DFT results

GGA-PBEsol predicts that the neutral Se self-interstitial in Bi2O2Se in I4/mmm (25-atom cell, from the pure elements) has a formation energy E_f of 2.31 eV. GGA-PBE predicts that the (100) face of monoclinic CoGe in C2/m (11.6 Å film) has a work function Φ of 4.45 eV. PBE+D3(BJ) predicts that CdCl2 in R-3m has an a of 3.856 Å, a length of lattice vector c of 17.57 Å, a mass density of 4.034 g/cm3, a mean nearest-neighbor separation of 2.652 Å and an average interlayer spacing of 5.858 Å. As measured, CdCl2 (R-3m) has a = 3.854 Å (CdCl2 type) and a density of 4.05 g/cm³ (hexagonal). SCAN gives Cs4HFI2 in Cmmm an average electron effective mass of 0.66 mₑ. GGA-PBEsol predicts that AlGa2N3 in P3m1 has a volume of 11.1 A^3/atom. GFN1-xTB (tight binding) predicts that Mo3TaS6Se2 in Pm has a modulus of rigidity (Hill average) of 25.90 GPa, a VRH Young's modulus of 66.86 GPa and a ν_VRH of 0.291. GGA-PBE predicts that ZnCdTe2 in P3m1 has a calculated lowest direct band-gap energy E_dir of 0.744 eV. LDA gives MoVTi2N2 in Imm2 a mean density of states in a window of roughly ±0.2 eV centred on EF of 0.730 states/eV per atom. r2SCAN+D3(BJ) gives a neutral vacancy on the Cd sublattice in CdAg in Pm-3m (32-atom cell, Ag-rich) (remark: doubtful: it includes the strain energy of another functional's geometry) a formation energy E_f of 1.16 eV. LDA predicts that a sheet of Sb2SeTe2 in R3m (3 layers) (remark: doubtful) has an electron affinity χ of 5.28 eV. GGA-PBE predicts that a neutral P-on-Br antisite (2-fold site) in Sc2PBr3 in P4/mmm (24-atom cell) has an average outward relaxation of the first-neighbor shell around the defect of -0.151 Å and a maximum host-atom displacement Δr_max of 0.189 Å. revPBE predicts that a (0001) slab of Sb (about 7 Å thick) has a calculated lowest direct band-gap energy E_dir of 0.416 eV. GGA-PBEsol gives Ti2ZrHfO8 in C222 a volume of 12.7 A^3/atom. r2SCAN+rVV10 predicts that an isolated sheet of SnTiS3Se in Pm (2 layers) (remark: doubtful) has a work function Φ of 6.27 eV. LDA gives Ga3AlZn6O12 in Pm a calculated energy gap of 1.16 eV. GGA-PBE predicts that Al6GaPAs6 in Imm2 has a calculated largest energy gap near the Fermi level of 1.409 eV and a calculated energy separation between the highest filled and lowest empty states of 1.409 eV.